| compound | space group | method | remark | formation energy referenced to the P21/m phases of TiS<sub>3</sub> and TiSe<sub>3</sub> [meV/atom] |
|---|---|---|---|---|
| TiSe<sub>2</sub>S | P2<sub>1</sub>/m | r²SCAN | doubtful: it includes the strain energy of another functional's geometry | 7.931 |